{"compound": "Fm-3m MgO(100) on P63/mmc Ti(10-10)", "method": "r2SCAN+rVV10", "remark": "this method missed its lab check", "film's through-thickness static dielectric constant κ": 9.83}
{"compound": "BN(0001) (P6₃/mmc)/CoSi₂(111) (Fm3̄m) stack", "method": "r2SCAN+rVV10", "remark": "this method missed its lab check", "film's through-thickness static dielectric constant κ": 3.25}
{"compound": "Pnma SrZrO3(001), distorted by relaxation, on Im-3m Nb(110)", "method": "r2SCAN+rVV10", "remark": "it rests on a soft mode; this method missed its lab check", "film's through-thickness static dielectric constant κ": 30.5}
{"compound": "BeO(112̄0) (P6₃mc)/W(100) (Im3̄m) stack", "method": "r2SCAN+rVV10", "remark": "this method missed its lab check", "film's through-thickness static dielectric constant κ": 6.69}
{"compound": "Fd-3m C(110) on P42/mnm RuO2(100), which rearranged", "method": "r2SCAN+rVV10", "remark": "this method missed its lab check", "film's through-thickness static dielectric constant κ": 5.91}
{"compound": "HfZrO₄(102̄) (P2₁)/CoSi₂(110) (Fm3̄m) stack", "method": "r2SCAN+rVV10", "remark": "this method missed its lab check", "film's through-thickness static dielectric constant κ": 20.8}
{"compound": "HfZrO₄(102̄) (P2₁)/Al(111) (Fm3̄m) stack", "method": "r2SCAN+rVV10", "remark": "this method missed its lab check", "film's through-thickness static dielectric constant κ": 20.8}
{"compound": "Si₂CN₄(100) (Aea2)/FeCo(110) (Pm3̄m) stack", "method": "r2SCAN+rVV10", "remark": "this method missed its lab check", "film's through-thickness static dielectric constant κ": 5.13}
{"compound": "GeO₂(101̄0) (P3₁21)/WS₂ monolayer stack", "method": "r2SCAN+rVV10", "remark": "this method missed its lab check", "film's through-thickness static dielectric constant κ": 6.48}
{"compound": "HfZrO₄(102̄) (P2₁)/Mo₂N(101) (I4₁/amd) stack, which rearranged", "method": "r2SCAN+rVV10", "remark": "this method missed its lab check", "film's through-thickness static dielectric constant κ": 20.9}
{"compound": "Pbca HfO2(010) on Fm-3m TaC(100)", "method": "r2SCAN+rVV10", "remark": "this method missed its lab check", "film's through-thickness static dielectric constant κ": 22.7}
{"compound": "P-3m1 Mg(OH)2(0001) on monolayer WS2", "method": "r2SCAN+rVV10", "remark": "this method missed its lab check", "film's through-thickness static dielectric constant κ": 4.05}
{"compound": "BN(0001) (P6₃/mmc)/TiAl(101) (P4/mmm) stack", "method": "r2SCAN+rVV10", "remark": "this method missed its lab check", "film's through-thickness static dielectric constant κ": 3.27}
{"compound": "HfO₂(100) (Pca2₁)/Cu(100) (Fm3̄m) stack", "method": "r2SCAN+rVV10", "remark": "this method missed its lab check", "film's through-thickness static dielectric constant κ": 18.5}
{"compound": "BaF₂(111) (Fm3̄m)/TiC(100) (Fm3̄m) stack", "method": "r2SCAN+rVV10", "remark": "this method missed its lab check", "film's through-thickness static dielectric constant κ": 7.44}
{"compound": "La₂O₃(0001) (P3̄m1)/Au(100) (Fm3̄m) stack", "method": "r2SCAN+rVV10", "remark": "this method missed its lab check", "film's through-thickness static dielectric constant κ": 25.3}